Calculated properties

compound & symmetry & functional & remark & Co$_2$Pd$_3$Ni–Co$_2$Pt$_3$Ni mixing energy (Cm endmembers as reference) [meV/atom] \\
\hline
Ni$_2$Pt$_5$PdCo$_4$ & P1, #1 & DFT-HSE06 & doubtful: it includes the strain energy of another functional's geometry & -0.572 \\